Computed values

Q: What does r2SCAN give for Zr2CoAs (space group P21/m)?
A: The mean Bader atomic volume of zirconium is 14.9 Å^3, the mean Bader atomic volume of cobalt is 18.6 Å^3 and the mean Bader atomic volume of arsenic is 22.5 Å^3.

Task: estimate the r2SCAN result for Ga<sub>3</sub>Ru<sub>4</sub>Nb (space group Pmmm).
Answer: mean Bader atomic volume of niobium 11.8 Å^3, mean Bader atomic volume of ruthenium 16.7 Å^3 and mean Bader atomic volume of gallium 11.4 Å^3

Q: What does r2SCAN+U give for SnFeAc<sub>2</sub>O<sub>6</sub> (space group P2<sub>1</sub>/c)?
A: The mean Bader atomic volume of iron is 9.3 Å^3, the mean Bader atomic volume of actinium is 20.7 Å^3, the mean Bader atomic volume of tin is 9.6 Å^3 and the mean Bader atomic volume of oxygen is 13.2 Å^3.

Q: What does r2SCAN give for MnW<sub>3</sub>B<sub>4</sub> (space group Pmm2)?
A: The mean Bader atomic volume of tungsten is 12.8 Å^3, the mean Bader atomic volume of manganese is 9.1 Å^3 and the mean Bader atomic volume of boron is 8.0 Å^3.

Q: What does r2SCAN give for Pt<sub>7</sub>Sr<sub>3</sub>B<sub>2</sub> (space group R-3m)?
A: The mean Bader atomic volume of strontium is 16.7 Å^3, the mean Bader atomic volume of platinum is 20.9 Å^3 and the mean Bader atomic volume of boron is 6.4 Å^3.

Task: estimate the r2SCAN result for Ni<sub>4</sub>YCaSi<sub>4</sub> (space group P4/mmm).
Answer: mean Bader atomic volume of calcium 12.4 Å^3, mean Bader atomic volume of yttrium 14.3 Å^3, mean Bader atomic volume of nickel 14.3 Å^3 and mean Bader atomic volume of silicon 16.3 Å^3

Task: estimate the r2SCAN result for ZnBa<sub>4</sub>Si<sub>3</sub> (space group Pmm2).
Answer: mean Bader atomic volume of barium 32.3 Å^3, mean Bader atomic volume of zinc 31.4 Å^3 and mean Bader atomic volume of silicon 34.4 Å^3

Task: estimate the r2SCAN result for In<sub>2</sub>AuLa<sub>2</sub> (space group C2/m).
Answer: mean Bader atomic volume of lanthanum 25.6 Å^3, mean Bader atomic volume of gold 30.2 Å^3 and mean Bader atomic volume of indium 30.9 Å^3

Task: estimate the r2SCAN+rVV10 result for AcCeK<sub>2</sub>Se<sub>4</sub> (space group P2/m).
Answer: mean Bader atomic volume of potassium 22.0 Å^3, mean Bader atomic volume of cerium 21.9 Å^3, mean Bader atomic volume of actinium 25.8 Å^3 and mean Bader atomic volume of selenium 42.2 Å^3

Q: What does r2SCAN give for Al<sub>2</sub>ZnV (space group P4/mmm)?
A: The mean Bader atomic volume of vanadium is 13.4 Å^3, the mean Bader atomic volume of zinc is 17.5 Å^3 and the mean Bader atomic volume of aluminum is 13.4 Å^3.

Q: What does r2SCAN give for InPd<sub>6</sub>Sr<sub>2</sub>Ge (space group C2/m)?
A: The mean Bader atomic volume of strontium is 20.0 Å^3, the mean Bader atomic volume of palladium is 23.2 Å^3, the mean Bader atomic volume of indium is 21.9 Å^3 and the mean Bader atomic volume of germanium is 17.1 Å^3.

Q: What does r2SCAN give for Ru<sub>2</sub>LaSbN (space group Cmcm)?
A: The mean Bader atomic volume of lanthanum is 20.6 Å^3, the mean Bader atomic volume of ruthenium is 18.5 Å^3, the mean Bader atomic volume of antimony is 20.7 Å^3 and the mean Bader atomic volume of nitrogen is 11.9 Å^3.

Q: What does r2SCAN+rVV10 give for ZrAu<sub>2</sub>Rb<sub>2</sub>Te<sub>4</sub> (space group C222)?
A: The mean Bader atomic volume of rubidium is 29.1 Å^3, the mean Bader atomic volume of gold is 28.2 Å^3, the mean Bader atomic volume of zirconium is 16.1 Å^3 and the mean Bader atomic volume of tellurium is 42.0 Å^3.

Q: What does r2SCAN give for Ga<sub>2</sub>Zn<sub>2</sub>La (space group I4/mmm)?
A: The mean Bader atomic volume of lanthanum is 22.9 Å^3, the mean Bader atomic volume of zinc is 17.2 Å^3 and the mean Bader atomic volume of gallium is 20.1 Å^3.

Q: What does r2SCAN+U give for TaCoSr<sub>3</sub>O<sub>7</sub> (space group Aea2)?
A: The mean Bader atomic volume of strontium is 16.5 Å^3, the mean Bader atomic volume of cobalt is 7.7 Å^3, the mean Bader atomic volume of tantalum is 8.8 Å^3 and the mean Bader atomic volume of oxygen is 13.7 Å^3.

Task: estimate the r2SCAN result for Sn<sub>2</sub>Pt<sub>9</sub>Rh (space group P4/mmm).
Answer: mean Bader atomic volume of rhodium 13.6 Å^3, mean Bader atomic volume of platinum 16.7 Å^3 and mean Bader atomic volume of tin 13.4 Å^3

Task: estimate the r2SCAN+rVV10 result for SnLa<sub>5</sub>Te<sub>4</sub> (space group I4/m).
Answer: mean Bader atomic volume of lanthanum 24.9 Å^3, mean Bader atomic volume of tin 45.0 Å^3 and mean Bader atomic volume of tellurium 43.1 Å^3

Task: estimate the r2SCAN+U+rVV10 result for In<sub>2</sub>MnMgBr<sub>6</sub> (space group P-1).
Answer: mean Bader atomic volume of magnesium 5.9 Å^3, mean Bader atomic volume of manganese 12.0 Å^3, mean Bader atomic volume of indium 30.9 Å^3 and mean Bader atomic volume of bromine 34.5 Å^3

Task: estimate the r2SCAN+rVV10 result for Pd<sub>2</sub>RhSr<sub>8</sub> (space group C2/m).
Answer: mean Bader atomic volume of strontium 37.8 Å^3, mean Bader atomic volume of rhodium 55.1 Å^3 and mean Bader atomic volume of palladium 48.2 Å^3

Q: What does r2SCAN give for Ir<sub>2</sub>TiSc (space group P4/mmm)?
A: The mean Bader atomic volume of scandium is 9.1 Å^3, the mean Bader atomic volume of titanium is 9.3 Å^3 and the mean Bader atomic volume of iridium is 22.3 Å^3.

Task: estimate the r2SCAN result for Np<sub>2</sub>Ra<sub>3</sub>N<sub>6</sub> (space group I4/mmm).
Answer: mean Bader atomic volume of radium 28.5 Å^3, mean Bader atomic volume of neptunium 18.3 Å^3 and mean Bader atomic volume of nitrogen 15.8 Å^3

Task: estimate the r2SCAN result for AlAuS<sub>2</sub> (space group C2/c).
Answer: mean Bader atomic volume of gold 24.2 Å^3, mean Bader atomic volume of aluminum 4.7 Å^3 and mean Bader atomic volume of sulfur 23.5 Å^3

Task: estimate the r2SCAN result for RhSe (space group R3m).
Answer: mean Bader atomic volume of rhodium 16.1 Å^3 and mean Bader atomic volume of selenium 19.7 Å^3

Task: estimate the r2SCAN result for AuAsF6 (space group F-43m).
Answer: mean Bader atomic volume of gold 21.7 Å^3, mean Bader atomic volume of arsenic 5.0 Å^3 and mean Bader atomic volume of fluorine 14.2 Å^3

Q: What does r2SCAN+rVV10 give for C<sub>10</sub>H<sub>24</sub>Br<sub>2</sub>GeP<sub>2</sub> (space group C2/c)?
A: The mean Bader atomic volume of germanium is 26.6 Å^3, the mean Bader atomic volume of carbon is 10.4 Å^3, the mean Bader atomic volume of phosphorus is 11.1 Å^3, the mean Bader atomic volume of hydrogen is 6.5 Å^3 and the mean Bader atomic volume of bromine is 37.9 Å^3.

Task: estimate the r2SCAN+rVV10 result for Ag<sub>2</sub>RbAs<sub>3</sub>Se<sub>6</sub> (space group P2<sub>1</sub>/c).
Answer: mean Bader atomic volume of rubidium 28.9 Å^3, mean Bader atomic volume of silver 21.7 Å^3, mean Bader atomic volume of arsenic 22.2 Å^3 and mean Bader atomic volume of selenium 30.8 Å^3

Q: What does r2SCAN give for ordered Mn<sub>2</sub>Se<sub>2.5</sub>S<sub>0.5</sub> (space group C2/m)?
A: The mean Bader atomic volume of manganese is 11.0 Å^3, the mean Bader atomic volume of selenium is 28.7 Å^3 and the mean Bader atomic volume of sulfur is 22.1 Å^3.

Q: What does r2SCAN+U give for SnFeSbO<sub>6</sub> (space group P-31c)?
A: The mean Bader atomic volume of iron is 8.1 Å^3, the mean Bader atomic volume of tin is 9.8 Å^3, the mean Bader atomic volume of antimony is 8.9 Å^3 and the mean Bader atomic volume of oxygen is 12.6 Å^3.

Task: estimate the r2SCAN result for ZnFe<sub>14</sub>Si (space group P4/mmm).
Answer: mean Bader atomic volume of iron 11.5 Å^3, mean Bader atomic volume of zinc 11.9 Å^3 and mean Bader atomic volume of silicon 13.9 Å^3

Task: estimate the r2SCAN result for RbLiCmO<sub>3</sub> (space group Cmcm).
Answer: mean Bader atomic volume of rubidium 25.7 Å^3, mean Bader atomic volume of lithium 2.9 Å^3, average QTAIM atomic volume of Cm 16.6 Å^3 and mean Bader atomic volume of oxygen 17.1 Å^3

Q: What does r2SCAN give for Ga<sub>2</sub>Cu<sub>5</sub>S<sub>7</sub> (space group C2)?
A: The mean Bader atomic volume of copper is 13.0 Å^3, the mean Bader atomic volume of gallium is 12.5 Å^3 and the mean Bader atomic volume of sulfur is 23.2 Å^3.

Task: estimate the r2SCAN result for Ir<sub>2</sub>Ni<sub>2</sub>W (space group C2/m).
Answer: mean Bader atomic volume of tungsten 12.7 Å^3, mean Bader atomic volume of nickel 10.4 Å^3 and mean Bader atomic volume of iridium 16.0 Å^3